Calculated properties

[r2SCAN] Co2ZnZr8 (No. 12): interband ε2 (0.5 eV) = 66, interband ε2 (0.75 eV) = 53, interband ε2 (1 eV) = 43, interband ε2 (1.25 eV) = 38, interband ε2 (1.5 eV) = 34, interband ε2 (2 eV) = 25
[r2SCAN] B4MoSc (No. 71): interband ε2 (3 eV) = 12, interband ε2 (5 eV) = 9.9
[r2SCAN] AuFrGa (No. 64): interband ε2 (3 eV) = 4.5, interband ε2 (5 eV) = 3.9
[r2SCAN] Ag2Y3Zn2 (No. 12): interband ε2 (3 eV) = 8.7, interband ε2 (5 eV) = 5.3
[r2SCAN] Y4ZrP5 (I4/mmm): interband ε2 (3 eV) = 9.7, interband ε2 (5 eV) = 8.2
[r2SCAN] Cu5Si2 (Cmcm): interband ε2 (0.5 eV) = 108, interband ε2 (0.75 eV) = 45, interband ε2 (1 eV) = 19, interband ε2 (1.25 eV) = 12, interband ε2 (1.5 eV) = 7.2, interband ε2 (2 eV) = 4.0
[r2SCAN] BaGe2Pd2 (No. 129): interband ε2 (3 eV) = 5.1, interband ε2 (5 eV) = 7.6
[r2SCAN] Ti2NbZnN (P4/mmm): interband ε2 (3 eV) = 18, interband ε2 (5 eV) = 7.2